r2SCAN+U gives Cu3CrF12 [R-3c] a maximum local moment m_max of 1.63 μB and a μ_0M_s of 0.46 T. r²SCAN gives BCCr₂ [Cmcm] a maximum local moment m_max of 1.58 μB, a μ_0M_s of 0.43 T, an absolute value of the spin polarization at E_F of 25 % and an energy change from FM to the most stable non-FM ordering of 0.0 meV per magnetic atom.